First-principles data

thermal ALD of Ru on Ru(0001) from Ru(tmm)(CO)3, then H2O, doses: 10 Pa for 2 s then 100 Pa for 10 s, with 5 s purges, tmm: trimethylenemethane by a mean-field microkinetic model on rev-vdW-DF2 (worse than guessing on published processes) (remark: this model missed its lab check; the model has no sink for the precursor's carbon, so any that stays limits growth; rests on which adsorbates are assumed to crowd each other; the precursor may go on decomposing, so the real window may end far lower; the film may be impure) → onset temperature of the ALD window in a scan from 50 to 400 °C 300 °C
thermal ALD of MoSi2 on Si-terminated tetragonal MoSi2(112) from MoF5, then SiH3N(CH3)2, doses: 10 Pa for 2 s then 100 Pa for 10 s, with 5 s purges by a mean-field microkinetic model on optB88-vdW//rev-vdW-DF2 (worse than guessing on published processes) (remark: this model missed its lab check; growth from the precursor alone may be false; saturation is unsure, as dense layers rebuild the surface; the window has gaps; a dose's limit may be the assumed depth at some temperatures; near this end, the outcome rests on a by-product's vapour pressure, which is very unsure; near this end, growth that counts as self-limited may still rise with the dose) → onset temperature of the ALD window in a scan from 50 to 400 °C 300 °C
Mo thermal ALD on Mo(321) (precursor: Mo(C5H5)(CO)2(NO), reactant: O$_3$), doses: 10 Pa for 2 s then 100 Pa for 10 s, with 5 s purges by a mean-field microkinetic model on RPBE//rev-vdW-DF2 (worse than guessing on published processes) (remark: this model missed its lab check; every site acts as a step edge in the model; the model has no sink for the precursor's carbon, so any that stays limits growth; saturation is unsure, as dense layers rebuild the surface; near this end, the outcome rests on a by-product's vapour pressure, which is very unsure) → onset temperature of the ALD window in a scan from 50 to 400 °C 325 °C
Ir growth on the Ir(111) surface by thermal ALD with CpIr(CO)2/O$_2$/H$_2$ cycles, doses: 10 Pa for 2 s then 100 Pa for 10 s then 100 Pa for 10 s, with 5 s purges by a mean-field microkinetic model on optB88-vdW//rev-vdW-DF2 (worse than guessing on published processes) (remark: this model missed its lab check; the precursor already loosens a ligand as it lands; the model has no sink for the precursor's carbon, so any that stays limits growth) → onset temperature of the ALD window in a scan from 50 to 400 °C 175 °C
RhAl growth by thermal ALD ([RhCl(CO)$_2$]2 → Al(CH$_3$)$_2$Cl → H$_2$) on RhAl(110) with mixed Al/Rh termination, doses: 10 Pa for 2 s then 100 Pa for 10 s then 100 Pa for 10 s, with 5 s purges by a mean-field microkinetic model on r2SCAN+rVV10//rev-vdW-DF2 (worse than guessing on published processes) (remark: this model missed its lab check; growth from the precursor alone may be false; the model has no sink for the precursor's carbon, so any that stays limits growth; near this end, the cycles swing, perhaps falsely, and their mean is taken) → onset temperature of the ALD window in a scan from 50 to 400 °C 175 °C
CpRh(η4-C4H6)/O$_2$ thermal ALD process for Rh on Rh(111), doses: 10 Pa for 2 s then 100 Pa for 10 s, with 5 s purges by a mean-field microkinetic model on rev-vdW-DF2 (worse than guessing on published processes) (remark: this model missed its lab check; the precursor already loosens a ligand as it lands; the model has no sink for the precursor's carbon, so any that stays limits growth; rests on which adsorbates are assumed to crowd each other; the precursor may go on decomposing, so the real window may end far lower; the film may be impure) → onset temperature of the ALD window in a scan from 50 to 400 °C 175 °C